Calculated properties

At the HSE06 level, the cesium sodium lithium bromide Cs2NaLi2Br5 (P1) (Cm order) (remark: doubtful: it includes the strain energy of another functional's geometry) shows a total energy with respect to the C2/m-ordered phase of 46.45 meV atom⁻¹.